First-principles data

According to r2SCAN, Fe2Pd [Fd-3m] has a nearest neighbours (Fe–Fe) of 2.40 Å and a nearest neighbours (Fe–Pd) of 2.82 Å.
According to r2SCAN, ScZnGa6 [Cmmm] has a nearest neighbours (Zn–Ga) of 2.54 Å, a nearest neighbours (Ga–Ga) of 2.60 Å and a nearest neighbours (Sc–Ga) of 2.86 Å.
According to r2SCAN+rVV10, VTeS [C2/m] has a nearest neighbours (V–S) of 2.33 Å and a nearest neighbours (V–Te) of 2.76 Å.
At the r2SCAN+U level, Ca2La2CuTi3O12 [P4/mmm] shows a nearest neighbours (Ti–O) of 1.76 Å, a nearest neighbours (Cu–O) of 1.91 Å, a nearest neighbours (Ca–O) of 2.45 Å and a nearest neighbours (La–O) of 2.54 Å.
At the r2SCAN level, Sr5In2Ga [Pbam] shows a nearest neighbours (Sr–Ga) of 3.19 Å and a nearest neighbours (Sr–In) of 3.47 Å.
At the r2SCAN level, TiNb5 [Cmmm] shows a nearest neighbours (Nb–Nb) of 2.80 Å and a nearest neighbours (Ti–Nb) of 2.86 Å.
At the r2SCAN level, Ti2AuZn [Pmmm] shows a nearest neighbours (Ti–Ti) of 2.76 Å, a nearest neighbours (Ti–Zn) of 2.80 Å and a nearest neighbours (Ti–Au) of 2.84 Å.
At the r2SCAN level, Ba3Pt2Sn4 [C2/m] shows a nearest neighbours (Pt–Sn) of 2.63 Å and a nearest neighbours (Ba–Sn) of 3.60 Å.
According to r2SCAN, Ba3Mg2Ag4Zn2 [P-3m1] has a nearest neighbours (Ag–Zn) of 2.71 Å, a nearest neighbours (Mg–Ag) of 2.75 Å and a nearest neighbours (Ba–Ag) of 3.44 Å.
At the r2SCAN level, LaYPd2 [P2_1/m] shows a nearest neighbours (La–Pd) of 2.95 Å and a nearest neighbours (Y–Pd) of 2.96 Å.
At the r2SCAN+rVV10 level, PbScInBr6 [P312] shows a nearest neighbours (Sc–Br) of 2.66 Å, a nearest neighbours (Pb–Br) of 3.01 Å and a nearest neighbours (In–Br) of 3.23 Å.
At the r2SCAN level, FeMo6Se8 [P1] shows a nearest neighbours (Fe–Se) of 2.40 Å and a nearest neighbours (Mo–Se) of 2.53 Å.